DFT results

| compound | symmetry | theory | computed bandgap [eV] |
|---|---|---|---|
| HfTiIr2Co2Ga2 | P-4m2 | DFT (r2SCAN) | 0.00 |
| Cu$_3$NaS$_2$ | No. 166 | DFT (LDA) | 0.00 |
| YGe3 | Cmcm | DFT-PBEsol | 0.00 |
| AlKO$_6$PbSn | No. 146 | SCAN | 0.66 |